{"formula": "Ni2InSb", "sg": "P-6m2", "xc": "DFT (r2SCAN)", "volume [A^3/atom]": 17.1}
{"formula": "Rb2Tl3InCr6O24", "sg": "Cm", "xc": "hybrid DFT (HSE06)", "calculated band gap Eg [eV]": 2.86}
{"formula": "hexagonal YSn4O(PO4)3", "sg": "No. 173", "xc": "hybrid DFT (HSE06)", "calculated smallest valence-to-conduction band separation at the same k-point [eV]": 4.38}
{"formula": "orthorhombic CuHgSI", "sg": "No. 33", "xc": "r²SCAN+rVV10, averaged at 300 K", "average hole effective mass [m0]": 1.36}
{"formula": "LaBi2O4I", "sg": "P4/mmm", "xc": "r²SCAN+rVV10", "highest nuclear quadrupole resonance frequency of ²⁰⁹Bi [MHz]": 27.55}
{"formula": "BaNb6S8", "sg": "P-3", "xc": "r²SCAN+rVV10", "mass per unit volume [g/cm^3]": 5.75, "formation energy with respect to competing phases [meV per atom]": 38, "atomization energy per atom [eV per atom]": 5.92, "density of states at the Fermi level [per eV per atom]": 0.17}
{"formula": "orthorhombic Ca3Au2Zn4Ga5", "sg": "No. 71", "xc": "a learned potential, Reuss's bound at 300 K, on a structure that the potential relaxed and DFT didn't", "Reuss bulk modulus at 300 K from a machine-learning interatomic potential [GPa]": 56}
{"formula": "orthorhombic SrIr2B2", "sg": "No. 70", "xc": "r²SCAN, for the best-conducting or the mean polarisation", "energy of the lowest-lying plasmon mode for the most conducting or the mean polarization [eV]": 15.57}
{"formula": "monoclinic ScTaS4", "sg": "No. 3", "xc": "r²SCAN, of the electrons alone, at long wavelengths", "n": 2.819, "optical anisotropy Δn": 0.871}
{"formula": "monoclinic LuAgTe2", "sg": "No. 10", "expt.": "LuAgTe2 (trigonal, CuScS2 type, P3m1): density 8.06 g/cm³ (X-ray)", "xc": "r²SCAN+rVV10", "mass per unit volume [g/cm^3]": 7.43, "atomization energy per atom [eV per atom]": 4.16}
{"formula": "orthorhombic Pb2SnCl6", "sg": "No. 19", "xc": "r²SCAN+rVV10", "volume [A^3/atom]": 25.8}
{"formula": "tetragonal CsGa2F7", "sg": "No. 123", "xc": "hybrid DFT (HSE06)", "calculated band gap Eg [eV]": 7.33}